Computed values

Formula; Case; Method; Remark; Height of the first electrode layer above the film's outermost cations [Å]; Δz_buckling (first electrode layer) [Å]; QTAIM charge per unit area on the closer half of the electrode [e/nm²]; Average atoms-in-molecules (AIM) charge q(O) of the film's outermost oxygen [e]; max. height of film O above the film's terminating cation layer [Å]
short-circuited Ru(0001)/Hf0.5Zr0.5O2(111)/Ru(0001) capacitor with a polar Pca2_1 film; 6 cation planes thick, ordered alloy, hcp Ru strained to fit the film, abrupt single-domain model, polarization counted from cubic fluorite, with Nb in place of all the outermost cations and 1/2 O added for each outermost cation at its top interface, polarized toward the top interface, at the interface that the polarization points away from; r2SCAN+rVV10; "not checked against measurements; the film became distorted at an interface"; 2.89; 0.15; 1.37; -1.24; 0.98
a shorted capacitor of polar (Pca21) Hf0.5Zr0.5O2 (001) between W(110) electrodes; 8 cation planes thick, ordered alloy, bcc W strained to fit the film, abrupt single-domain model, polarization counted from cubic fluorite, with 1/6 O removed for each outermost cation at its top interface, polarized away from the top interface, at the interface that the polarization points toward; r2SCAN+rVV10; not checked against measurements; 2.55; 0.34; -0.12; -1.26; 0.89
SrRuO3/t-BaTiO3 (P4mm)/SrRuO3 (001) junction with SrO-terminated electrodes at zero bias (short circuit); 17 cation planes thick, ending in TiO2, cubic perovskite SrRuO3 strained to fit the film, abrupt single-domain model, with Al in place of all the outermost cations at its top interface, polarized toward the top interface, at the interface that the polarization points toward; r2SCAN+rVV10; not checked against measurements; 1.82; 0.20; 2.42; -1.56; 0.07
short-circuited Mo(110)/Hf0.5Zr0.5O2(001)/Mo(110) capacitor with a polar Pca2_1 film; 8 cation planes thick, ordered alloy, bcc Mo strained to fit the film, abrupt single-domain model, polarization counted from cubic fluorite, with W in place of all the outermost cations and 1 O added for each outermost cation at its top interface, polarized away from the top interface, at the interface that the polarization points away from; r2SCAN+rVV10; "not checked against measurements; the film became distorted at an interface; the film reconstructed here"; 2.65; 0.34; 6.63; -1.07; 1.26
SrRuO3/t-PbTiO3 (P4mm)/SrRuO3 (001) junction with RuO2-terminated electrodes at zero bias (short circuit); 17 cation planes thick, ending in PbO, cubic perovskite SrRuO3 strained to fit the film, abrupt single-domain model, with Sr in place of all the outermost cations at its top interface, polarized away from the top interface, at the interface that the polarization points toward; r2SCAN+rVV10; not checked against measurements; 1.78; 0.08; -2.47; -1.17; -0.24
a shorted capacitor of tetragonal (P4mm) PbTiO3 (001) between Pt(001) electrodes; 17 cation planes thick, ending in PbO, fcc Pt strained to fit the film, abrupt single-domain model, at the interface that the polarization points away from; r2SCAN+rVV10; not checked against measurements; 2.60; 0.30; 0.87; -1.06; 0.47